cubic boron nitride, Co_B defect, charge +1, spin 1/2, about Cs symmetry, nucleus: Co with 4 N at 1.74 to 1.75 Å, part of the defect and with the most spin by r2SCAN on HSE06 geometries (remark: not checked against measurements) => cobalt-59 electric quadrupole coupling constant eQV_zz/h -107 MHz
cubic yttrium oxide, Co_Y defect, charge -2, spin 1, on the Y site with 6 O at a mean 2.28 Å, about C1 symmetry, nucleus: Co with 3 O at 2.01 to 2.09 Å, part of the defect and with the most spin by PBEsol on HSE06 geometries (remark: not checked against measurements) => cobalt-59 electric quadrupole coupling constant eQV_zz/h 47.6 MHz
rutile TiO2 in P42/mnm, Co on Ti's site, charge +1, spin 1, about C1 symmetry, nucleus: Co with 6 O at 1.81 to 1.92 Å, part of the defect, 1.81 Å from the atom with the most spin by DD-PBE0 on HSE06 geometries (remark: not checked against measurements; this charge is never the stable one) => cobalt-59 electric quadrupole coupling constant eQV_zz/h -74.2 MHz
hexagonal lanthanum oxide in P-3m1, Co_La defect, charge +2, spin 3, about Cs symmetry, nucleus: Co with 4 O at 1.79 to 1.84 Å, part of the defect and with the most spin by DFT-HSE06 (remark: not checked against measurements; a lower, rearranged state exists) => cobalt-59 electric quadrupole coupling constant eQV_zz/h 67.5 MHz, electric field gradient asymmetry parameter 0.10